Co5AgSe8 in Cm by r²SCAN => formation energy from the elements -0.3 eV/atom
Pd2YO4 in I41/a by r²SCAN => C_abs/V of a small sphere in water (400–700 nm) 5.4 μm²/μm³, C_abs/V of a small sphere in water (700–1350 nm) 15 μm²/μm³
SrCa2F7 in C2/m by r²SCAN => ΔE_hull 70 meV per atom, atomisation energy per atom 4.97 eV/atom, density 3.40 g/cm^3
K2NpO2Br4 in C2/m by r2SCAN+U => Vzz(K) 0.36 ×10²¹ V/m², (Vxx − Vyy)/Vzz at the K site 0.62, abs(CQ) for K 0.530 MHz, highest-frequency K NQR line 0.282 MHz, Vzz(O) 1.40 ×10²¹ V/m², (Vxx − Vyy)/Vzz at the O site 0.07
Nb6C2N in P-3m1 by r²SCAN => interband ε2 at 0.5 eV 81, interband ε2 at 0.75 eV 56, interband ε2 at 1 eV 41, interband ε2 at 1.25 eV 36, interband ε2 at 1.5 eV 30, interband ε2 at 2 eV 24
HfNb8 in C2/m by r²SCAN => C_abs/V of a small sphere in water (400–700 nm) 14 μm²/μm³, C_abs/V of a small sphere in water (700–1350 nm) 3.7 μm²/μm³
AlGaBeSe4 in I-4 by r²SCAN => conduction-band effective mass parallel to the ab plane 0.47 m₀, effective electron mass in the c direction 0.52 m₀
MnVO4 in C2/m by r2SCAN+U shifted to the HSE06 gap => refractive index n in the crystallographic c direction at λ = 589 nm 2.25, refractive index at 589 nm for light polarized along b 2.43, refractive index along a* (λ = 589 nm) 2.45
K3PO4 in Pnma by r²SCAN => number of electrons in occupied 3p states per K atom 6.0, K 3p-band center vs. VBM (occupied states) -11.93 eV, number of electrons in occupied 3p states per P atom 1.1, P 3p-band center vs. VBM (occupied states) -4.27 eV, number of electrons in occupied 2p states per O atom 5.1, O 2p-band center vs. VBM (occupied states) -1.97 eV
Y8SiP3Te4 in R-3m by r2SCAN+rVV10 => R(450 nm) 31 %, R(550 nm) 28 %, R(633 nm) 31 %, R(650 nm) 31 %
Ni3YAs2 in P-3m1 by r²SCAN => mean Bader effective charge QB of Y 1.71 e, mean Bader effective charge QB of Ni -0.06 e, mean Bader effective charge QB of As -0.77 e
NiZrSb in Pnma by r²SCAN => average imaginary part of the interband relative permittivity (800–2500 nm) 27